Simulation summary

At the DFT-PBEsol level, the band of the Si-Si stretch of SiH2 bonded to C and Si (mixed with the motion of the slab's own bonds; one mode per cell) at the reacting site after the step SiH3CH3(g) → SiH2CH3* + H* (at the two atoms of one dimer (bare Si and bare Si)) on clean Si0.25Ge0.75(001)-2×1 (2.5 nm² cell) (remark: not checked against measurements; the product may have lower forms) shows an IR intensity per cell with the field normal to the surface of 0.6 km/mol.

At the binary-encounter-Bethe (BEB) theory on Hartree-Fock orbitals with an ωB97M-V threshold level, gaseous Se(OEt) (name: ethoxoselenium) (remark: this method missed its lab check) shows a peak electron-impact total ionization cross section (TICS) of 10.5 Å².

According to ωB97X-D3(BJ), the bimolecular gas-phase exchange Hf(CH3)3F + Al(CH3)3 → Hf(CH3)4 + Al(CH3)2F has a d(Hf–C) of the new bond in the first product of 2.22 angstrom, a Mayer bond order of the new Hf-C bond in the first product of 1.01, a net atomic charge of Hf in the first product by Hirshfeld partitioning of 0.80 e, an interatomic distance R(Al-F) of the newly created bond in the second product of 1.67 angstrom, a MBO of the newly formed Al–F bond in product 2 of 1.06 and a q_Hirshfeld(Al) in product 2 of 0.65 e.

According to r2SCAN + T-matrix and Boltzmann transport, As on In's site in ZnInGaO4 (space group R3m) (ordered model, neutral, 1e20 defects/cm³) (remark: this method missed its lab check; the real, disordered material conducts heat much less well) has an average phonon-defect scattering rate at 0.5 THz due to force-constant changes only of 0.013 ns⁻¹.